Calculated properties

low-density a-InGaZnO4 model with ρ = 5.24 g·cm⁻³, In atom (bonded to 5 O; 3.09 Å from the defect) at interstitial H (charge -1; as H on metal; nearest metals Zn at 1.6 Å, Zn at 2.6 Å, Ga at 2.7 Å, Zn at 3.1 Å and In at 3.1 Å)
functional: DFT-r2SCAN
remark: not checked against measurements; a learned potential made the glass; usually not the lowest form at this charge; without the cell's charged background, about 0.2 eV higher per unit of positive charge; with the core hole its sign may differ
initial-state In 1s binding-energy shift (relative to its element's mean in the defect-free film): -0.28 eV
initial-state In 1s binding-energy shift (relative to the same atom without the defect): -0.05 eV